DFT results

Compound  System  Functional  Remark  Result
gas-phase dissociative electron attachment e⁻ + InCl2(Me-amd) → InCl2 + Me-amd⁻  Me-amd: N,N'-dimethylacetamidinato  B2GP-PLYP-D3(BJ)//ωB97X-D3(BJ)  not checked against measurements  thermochemical reaction threshold ΔE(0 K) 1.90 eV
aqueous HF etch reaction that breaks the Al-O bond of [Al(OH)3-OSi(OH)3]⁻ (Al-silicate model cluster)  3 additional explicit H₂O, etchant at 1 mol L⁻¹, path starting with binding of the new group at the metal center  PBE0-D3(BJ)/SMD//B3LYP-D4  this method missed its lab check; the change with temperature is unreliable; the metal has fewer neighbors than in many solids, so may react far more easily than its film; the metal may hold too few waters; ωB97M-V's barriers on metals are below measured ones; forms with a further bridge, which can be much lower, were left out  log10 k (Eyring, per bond, k in s⁻¹, 80 °C, 1 M etchant) 3.0
splitting of ZnBr(g) into atomic zinc and atomic bromine  -  CCSD(T)//ωB97X-D3(BJ)  not checked against measurements  BDE(0 K) 1.61 eV
clean (100) surface of silicon with p(2×2) ordering of buckled dimers  surface Si atom (bonded to 3 Si, and to Zr of the adsorbate; 0.2 Å below the adsorbate-free surface's top heavy atom; one of 2 alike) beside reacted ZrCl4 (split into Cl2Zr (on Si) and 2 × Cl (on Si)), coverage = 0.85/nm2  HSE06 ΔSCF on r²SCAN+rVV10 geometries  its lab check passed, but had no case like this; other products may be lower  BE(Si 2p3/2) relative to E_vac of the surface prior to adsorption (single-line experimental calibration) 104.00 eV; EB(Si 2p3/2) − EB(substrate Si 2p3/2) -0.29 eV